Simulation summary

| Compound | Symmetry | Case | measured | Method | Remark | Result |
|---|---|---|---|---|---|---|
| GaAlNP | R3m | (112̄0) facet, d_slab = 7.0 Å | - | PET-MAD-S 1.6 (machine-learned potential) | - | E_surf 0.59 J/m² |
| Ga3P2As | P3m1 | neutral As-on-P antisite (site 1 of 2), 24-atom cell, from the pure elements | - | PET-OMat-S (machine-learned potential) | - | formation energy 0.20 eV |
| Heusler Ni2MnSn | Fm-3m | - | saturation moment per atom 1.02 μB | r²SCAN+rVV10 | - | magnetic moment 1.09 Bohr magnetons per atom |
| ScAu₃ | P6₃/mmc | (0001) facet, d_slab = 12.0 Å | - | DFT-r2SCAN | doubtful: it includes the strain energy of another functional's geometry | E_surf 1.20 J/m² |